In3Al2AsSb4 (space group R3m), -2% biaxial strain in the (10-10) plane | DFT-HSE06 | theoretical energy band gap: 0.23 eV
BAl2As2Sb (space group Pm) | DFT-PBEsol (remark: doubtful) | static εr: 12.4
GaAl2BSb4 (space group Pmm2) | DFT-PBEsol | atomic volume: 25.9 Å³/atom
BaCaBeSb2 (space group Cmc21), +1.6% biaxial strain in the (100) plane, other dimensions held | DFT-r2SCAN | theoretical lowest direct band-gap energy E_dir: 0.747 eV
ordered MoIn0.5Ga0.5O4 (space group Imm2) | DFT-HSE06 (remark: doubtful) | theoretical energy band gap: 0.77 eV
MgGa2Se2Te2 (space group C2) | r2SCAN+D3(BJ) (remark: doubtful) | CBM effective mass: 0.31 mₑ
TaTiFe4 (space group F-43m) | DFT-PBEsol | lowest q = 0 optical phonon frequency ν_opt (minus sign if imaginary): 145.0 1/cm
ScTaO4 (space group C2/m) | r2SCAN+D3(BJ) (remark: doubtful) | hole conductivity effective mass (directional harmonic mean): 6.937 mₑ
BaAl2Se2Te2 (space group Cccm), +2% uniaxial strain along [100] | DFT-HSE06 | theoretical energy band gap: 2.87 eV
ordered Zn0.5Hg0.5Se (space group Cm), -1% uniaxial strain along [001] | Stillinger-Weber (force field) (remark: without LO-TO splitting) | maximum zone-center phonon frequency (no LO-TO splitting): 315 1/cm
ScInWO6 (space group P-31c) | DFT-PBEsol (remark: without LO-TO splitting) | maximum zone-center phonon frequency (no LO-TO splitting): 796 1/cm
Rb2ZrClI2Br3 (space group Fmm2) | PET-MAD-S 1.6 (machine-learned potential) (remark: doubtful: the cell and its end members may not have kept one structure) | Rb2ZrClBr5–Rb2ZrClI5 mixing energy (I4mm endmembers as reference): 0.394 meV/atom
Sr2ScNbO6 (space group C2/m) | DFT-PBEsol (remark: doubtful) | hole conductivity effective mass (directional harmonic mean): 2.218 mₑ
WInO4 (space group P21/c), -1.2% uniaxial strain along [100] | DFT-r2SCAN | atomic volume: 12.0 Å³/atom
Mg2RhAl3 (space group R-3m) | DFT-PBEsol | C33: 225.1 GPa | C44: 69.22 GPa | polarization-averaged intraband plasma energy: 5.000 eV | in-plane Drude plasma frequency: 5.021 eV | c-axis Drude plasma frequency: 4.958 eV | directionally averaged resistivity–mean free path product: 14.57 10⁻¹⁶ Ω m²
Mg4Au4GaSn3 (space group P-43m) | MACE-MPA-0 (machine-learned potential) | atomic volume: 22.4 Å³/atom
CaHOF (space group R3m), +1.6% biaxial strain in the (0001) plane | DFT-r2SCAN | out-of-plane strain ε⊥ for the (0001) orientation: -1.015 %
PdP2S6 (space group Pmna) | DFT-HSE06 | theoretical energy band gap: 2.16 eV
Ca3Sn2GeTe6 (space group P1) | PBE0 (remark: doubtful: it includes the strain energy of another functional's geometry) | CaGeTe2–CaSnTe2 mixing energy (Pm endmembers as reference): 4.422 meV/atom
HfMoS3Te (space group P3m1) | rVV10 | atomic volume: 21.9 Å³/atom
ordered YSc0.5In0.5N2 (space group P4/mmm), +1.5% biaxial strain in the (001) plane | DFT (LDA) | theoretical energy band gap: 0.00 eV
Cd4Zn2Se5Te (space group Cm) | BLYP+D3(BJ) | hole conductivity effective mass (directional harmonic mean): 0.210 mₑ
InAlSSe (space group Pm) | HSE06+D3(BJ) | ΔEf: -0.76 eV per atom
AlAsTe2 (space group R3m) | DFT-PBEsol | ΔEf: 0.04 eV per atom
hexagonal MnCoGe, -1.5% uniaxial strain along [11-20] | SevenNet-0 (machine-learned potential) | ΔE vs. the undeformed cell: 1.637 meV/atom | σ (uniaxial, tension positive): -2.798 GPa
Al4CO4 (space group Cmc21), +1% biaxial strain in the (001) plane | DFT-HSE06 | theoretical energy band gap: 5.18 eV
IrN2 (iridium dinitride) (space group P21/c), +2.4% uniaxial strain along [010], other dimensions held | DFT-r2SCAN | theoretical lowest direct band-gap energy E_dir: 1.137 eV
ordered Mg0.8Zn0.2Se (space group I-4m2) | SCAN+rVV10 | CBM effective mass: 0.20 mₑ
Cs4TeSe (space group P4/mmm) | PBEsol+D3(BJ)-ATM (remark: doubtful) | hole conductivity effective mass (directional harmonic mean): 1.726 mₑ
Ca2Mn4N2AsP (space group Amm2) | DFT (LDA) (remark: not the ground state; doubtful: it includes the strain energy of another functional's geometry) | ΔEf: -0.91 eV per atom
SrBi2HfO6 (space group R3), at 3 GPa | DFT-PBEsol (remark: without LO-TO splitting) | maximum zone-center phonon frequency (no LO-TO splitting): 629 1/cm
ScHfNi (space group P4/nmm), on the lattice of YHfNi | DFT-PBEsol | mean density of states in a window of roughly ±0.2 eV centred on EF: 1.021 states/eV per atom | polarization-averaged intraband plasma energy: 2.954 eV | in-plane Drude plasma frequency: 3.018 eV | c-axis Drude plasma frequency: 2.823 eV | directionally averaged resistivity–mean free path product: 15.13 10⁻¹⁶ Ω m² | in-plane ρλ product: 15.15 10⁻¹⁶ Ω m²